Computed values

Calculations on monoclinic Ga₂AlNO₇ in Cm, no. 8 with r2SCAN (remark: doubtful) yield an electron effective mass of 7.55 m_e. With LDA, we obtain for KBaAs in P63/mmc (remark: doubtful: the gap is so narrow that the bands may be inverted) an electron effective mass of 0.13 m_e. With r2SCAN, we obtain for tetragonal ZnBeTe₂ in I4̄2d, no. 122 an electron effective mass of 0.35 m_e. Calculations on monoclinic Al₂In₂PSb₂As in C2, no. 5 with r2SCAN yield an electron effective mass of 0.10 m_e. Calculations on tetragonal InNaCs₂Br₂Cl₄ in I4/mmm, no. 139 with LDA yield an electron effective mass of 0.36 m_e. With PBEsol, we obtain for tetragonal Ag₂MgSiS₄ in I4̄, no. 82 an electron effective mass of 0.22 m_e. Calculations on rhombohedral AlInO₃ in R32, no. 155 with vdW-DF yield an electron effective mass of 0.28 m_e. Calculations on monoclinic Bi₂Ag₂RbNaK₂ in Pm, no. 6 with r2SCAN+D3(BJ)-ATM yield an electron effective mass of 0.21 m_e. With PBEsol, we obtain for orthorhombic LuYCsF₇ in Amm2, no. 38 an electron effective mass of 0.53 m_e. Calculations on monoclinic Ca₆SeS₅ in C2/m, no. 12 with PBEsol (remark: doubtful) yield an electron effective mass of 0.39 m_e. With PBEsol+U, we obtain for monoclinic Cu₂MgSiO₃Se in Cm, no. 8 an electron effective mass of 0.31 m_e. Calculations on monoclinic BaTeF₆ in C2/m, no. 12 with PBEsol (remark: doubtful) yield an electron effective mass of 1.30 m_e. Calculations on monoclinic ordered In₀.₅Al₀.₅S in C2/c, no. 15 with PBEsol yield an electron effective mass of 0.19 m_e. With r2SCAN, we obtain for rhombohedral HfBaTe₃ in R3̄c, no. 167 an electron effective mass of 0.17 m_e. Calculations on rhombohedral Al₂Ga₂In₃As₇ in R3m, no. 160 with MS-PBEl yield an electron effective mass of 0.04 m_e. With r2SCAN, we obtain for Cd4SrO5 in I4/m an electron effective mass of 0.21 m_e. Calculations on In4AlP5 in Imm2 with r2SCAN yield an electron effective mass of 0.11 m_e. With rVV10, we obtain for tetragonal BiBa₄TeSBr in I4̄m2, no. 119 an electron effective mass of 0.35 m_e. With MGGAC, we obtain for monoclinic GaK₃P₂O₈ in C2/m, no. 12 an electron effective mass of 0.53 m_e. With HLE17, we obtain for rhombohedral SnAl₂SrO₆ in R3̄, no. 148 an electron effective mass of 0.52 m_e. With PBEsol, we obtain for tetragonal HgCuAgSiS₄ in I4̄, no. 82 an electron effective mass of 0.11 m_e. Calculations on rhombohedral HgCd₄SSe₄ in R3m, no. 160 with r2SCAN yield an electron effective mass of 0.06 m_e. Calculations on Ba3SrHf2S8 in C2 with r2SCAN yield an electron effective mass of 2.05 m_e. With r2SCAN, we obtain for monoclinic Au₂Rb₂Cs₂HCl in P2/m, no. 10 an electron effective mass of 0.66 m_e.